Calculated properties

## FeCo2Te4 [C2/m], at 10 GPa
WC results
magnetic moment per atom: 0.1 Bohr magnetons per atom

## Mn₈RuZn₇Bi₈ [Fm-3m]
GGA-PBE results
magnetic moment per atom: 0.0 Bohr magnetons per atom

## SnReSe₄ [P-3m1]
TPSS results
magnetic moment per atom: 0.2 Bohr magnetons per atom

## Pb₂HfRuO₆ [C2/m]
RPBE results
magnetic moment per atom: 0.2 Bohr magnetons per atom